First-principles data

formula  symmetry  theory  energy of formation [eV/atom]
triclinic ZnAl<sub>2</sub>Te<sub>3</sub>Se  P1  r2SCAN+rVV10  -0.6
hexagonal URuGa  P-62m  DFT-r2SCAN  -0.5
trigonal Zr<sub>2</sub>O  P-3m1  DFT-r2SCAN  -1.9
AcGaO3  Pm-3m  DFT-r2SCAN  -3.0
tetragonal CaAu<sub>2</sub>InGa  P4/nmm  DFT-r2SCAN  -0.5
La6Pt3Ge  P21/m  DFT-r2SCAN  -1.0
orthorhombic PuCl<sub>4</sub>  Cmmm  r2SCAN+rVV10  -2.1
RbThTe2Br  P21/m  r2SCAN+rVV10  -1.6
monoclinic Ba<sub>2</sub>Mn(OH)<sub>6</sub>  P2<sub>1</sub>/c  r2SCAN+U  -1.8
monoclinic La<sub>2</sub>Ni<sub>12</sub>P<sub>5</sub>  P2<sub>1</sub>/m  DFT-r2SCAN  -0.7
Sc5Sb2As2  Cmce  DFT-r2SCAN  -1.2
rhombohedral CeY<sub>2</sub>Cu<sub>2</sub>Al<sub>7</sub>  R-3m  DFT-r2SCAN  -0.5
PbCuIrO5  C2/m  r2SCAN+U  -1.0
monoclinic CeTm<sub>3</sub>S<sub>6</sub>  P2<sub>1</sub>/m  DFT-r2SCAN  -2.4
orthorhombic LiPbMnO<sub>4</sub>  Imma  r2SCAN+U  -1.7
Ti3IrPdIn3  P-6  DFT-r2SCAN  -0.5